Computed values

- amorphous SiO<sub>2</sub> surface with an OH density of 4.1 nm⁻², Mo(CO)6 adsorbed on a full inhibitor layer of acetic acid (bound by AcOH + OH* → C2H3O2* + H2O; 3.4 per nm²), less one molecule per cell,, at a gas pressure of 10 Pa, in a 1.45 nm² simulation cell: transition-state theory on r²SCAN+rVV10 (remark: not checked against measurements; one patch of a glass that a learned potential made; the slab has a lower form; with estimated vibrations) log10 of the equilibrium fractional coverage by the intact molecule, ignoring reactions (250 °C) -7.1
- amorphous mixed oxide of indium, gallium and zinc in the atomic proportions 4:2:3, Ga atom (with a share of the trapped electrons; neighbours O at 1.89, 1.92 and 1.92 Å; nearest metal Zn at 2.53 Å; 1.62 Å from the defect) at an O vacancy (charge 0; the missing O was bonded to 1 In, 1 Ga and 1 Zn; nearest metals Ga at 1.6 Å, Zn at 1.7 Å, In at 2.3 Å, In at 3.0 Å and Zn at 3.1 Å): LAK ΔSCF on r²SCAN geometries (remark: not checked against measurements; a learned potential made the glass) core-level Ga 2p binding-energy shift (relative to its element's mean in the defect-free film) -0.54 eV
- gaseous CrO2Br, name: bromodioxochromium: PBE0-D3(BJ)//ωB97X-D3(BJ) (remark: not checked against measurements; the double hybrid and the other functionals disagree; a ground state's spin is unsure) adiabatic ionization energy 10.49 eV
- beta-silicon nitride, H in an interstitial position next to C on the N site, charge 0, Cs symmetry, atom: the defect's H, with 1 C as neighbours: r2SCAN meta-GGA on-site force constant (stiffest axis, with all other atoms held) 29.6 eV/Å², on-site force constant (middle axis, with all other atoms held) 4.65 eV/Å², on-site force constant (softest axis, with all other atoms held) 3.36 eV/Å², harmonic zero-point energy with H less that with D 87 meV
- reaction MoCp(CO)(NO)* → MoCp(CO)* + NO* on Mo(111): harmonic transition-state theory on RPBE//rev-vdW-DF2 (remark: the saddle has no imaginary mode on a rigid slab) log10 of the forward rate constant in s⁻¹ (200 °C) 6.9, log10 of the forward rate constant in s⁻¹ (300 °C) 7.9, log10 of the forward rate constant in s⁻¹ (400 °C) 8.5, log10 of the backward rate constant in s⁻¹ (300 °C, per site at unit coverages) 8.8
- bilayer α-In<sub>2</sub>Se<sub>3</sub> with oppositely polarized layers (tetrahedral sides outward) sliding from AbBcA BaCcB into AbBcA CbAaC registry, layers pressed together at 1 GPa, registry given from bottom to top, anions as capital letters: DFT-LDA (remark: not checked against measurements; a layer's own planes slip at some shifts, so it may keep its form only by symmetry) lattice constant (fixed at the lone layer's) 3.982 Å, change in the electrostatic potential step (vacuum above minus below) -102.3 mV, switchable 2D polarization (half the magnitude of the change in the vertical dipole per area) 0.453 pC/m, peak interlayer shear stress 596 MPa
- a-InGaZnO<sub>4</sub> at a low density of 5.24 g/cm³, O atom (neighbours Ga at 1.83 Å (which has 4 O), Ga at 1.87 Å (3 O), In at 2.34 Å (5 O); 2.72 Å from the defect) at an O vacancy (charge +1; the missing O was bonded to 2 Ga and 1 Zn; nearest metals Ga at 1.8 Å, Zn at 2.1 Å, Ga at 2.7 Å, Zn at 3.1 Å and Zn at 3.6 Å): HSE06 on r²SCAN geometries (remark: not checked against measurements; a learned potential made the glass; this form is never the stable one in HSE06) isotropic ¹⁷O hyperfine coupling -67.1 MHz, principal ¹⁷O hyperfine value (smallest in size) -58.0 MHz, principal ¹⁷O hyperfine value (middle in size) -58.6 MHz, principal ¹⁷O hyperfine value (largest in size) -84.8 MHz
- InAs [F-43m], perfect screw dislocation, Burgers vector 1/2⟨110⟩, line along ⟨110⟩, lowest core structure found, dipole array with cores 21 Å apart: r2SCAN meta-GGA (remark: the same calculation in HSE06 missed its lab check; a filled level lies in the conduction band, which a lone core would probably empty) highest filled level above the bulk valence band (with a bulk gap of 0.08 eV) 0.09 eV, lowest empty level above the bulk valence band (with a bulk gap of 0.08 eV) 0.22 eV
- Ru(0001) (clean surface), HfI4 adsorbed on a full inhibitor layer of ethanol (bound by EtOH → C2H5O* + ½ H2; 5.7 per nm²), less one molecule per cell,, slab cell with a surface area of 1.57 nm²: transition-state theory on optB88-vdW//r²SCAN+rVV10 (remark: not checked against measurements; it binds more strongly between the inhibitors; with estimated vibrations) log10 of the rate constant of molecular desorption in s⁻¹ (150 °C) 11.8, log10 of the rate constant of molecular desorption in s⁻¹ (250 °C) 13.0
- ruthenium aluminide (RuAl) [No. 221], Ta on Ru's site at the antiphase boundary on (110), 1/2[1-11] translation, with the structure then moved off ideal parallel to the fault plane: r2SCAN meta-GGA (remark: not checked against measurements; the reference site may not be converged) segregation energy (on the site nearest the fault plane, negative if bound) -0.025 eV, segregation energy (on the lowest site near the fault, negative if bound) -0.029 eV
- zincblende Si<sub>0.5</sub>Ge<sub>0.5</sub>, H in an interstitial position, an ordered alloy, charge 0, spin 1/2, about C3v symmetry, nucleus: Ge with 4 Si at 2.41 to 2.75 Å, with the most spin: r²SCAN on HSE06 geometries (remark: this charge is never the stable one; probably depends on the cell's size; sensitive to the k-mesh) net spin on the atom (in its Voronoi cell) 0.136 electrons
- aminated monoclinic HfO2(001), with 3.8 bridging NH2 and 3.8 bridging OH per nm², reaction O-H* + SiMe3(NMe2) → O-SiMe3* + HNMe2 (SiMe3(NMe2) = (dimethylamino)trimethylsilane), 1.06 nm² cell, gas at 10 Pa: transition-state theory on optB88-vdW//r²SCAN+rVV10 (remark: r2SCAN+rVV10 missed its lab check on sticking probabilities; a lower path may exist; the slab has a lower form; with estimated vibrations) log10 of the net rate per site in s⁻¹, ignoring competing reactions (150 °C) -18.5, log10 of the net rate per site in s⁻¹, ignoring competing reactions (250 °C) -15.4, log10 of the net rate per site in s⁻¹, ignoring competing reactions (350 °C) -13.3, log10 of the net rate per site in s⁻¹, ignoring competing reactions (450 °C) -11.8